Within r²SCAN, the (010) Ni$_2$Cu$_3$Al$_5$ surface [Cm] (6.0 Å film) is found to have a DOS near E$_F$ (about ±0.2 eV) of 0.457 states/eV per atom.
Within r²SCAN, the (100) ZrPtSi$_2$ surface [Pmn2$_1$] (6.1 Å film) is found to have a DOS near E$_F$ (about ±0.2 eV) of 0.471 states/eV per atom.
the (11$\bar{2}$0) VTiCN surface [R3m] (8.8 Å film) was studied in LDA, where its DOS near E$_F$ (about ±0.2 eV) equals 0.422 states/eV per atom.
the (110) L10 AuCu surface [P4/mmm] (16.0 Å film) was studied in PBE, where its DOS near E$_F$ (about ±0.2 eV) equals 0.260 states/eV per atom.